First-principles data

With DFT-PBEsol, we obtain for TaTe4 (space group P4/mcc) (remark: without LO-TO splitting) a highest-frequency Γ mode without LO–TO splitting of 181 cm⁻¹.
Calculations on hexagonal SrPt2Hg3 (space group No. 191) (shear strain of +3.38% between the [0001] and [11-20] directions) with MS-B86bl yield a N(E) within ~0.2 eV of EF of 0.394 states/eV per atom, a strain-induced change in total energy of 3.081 meV/atom and a tangential stress of 1.266 GPa.
With r2SCAN+D3(BJ), we obtain for monoclinic Hf2TaReS4Se4 (space group No. 12) a calculated E_gap of 0.00 eV.
Calculations on monoclinic LuWN3 (space group No. 11) with DFT (LDA) yield a calculated E_gap of 1.16 eV.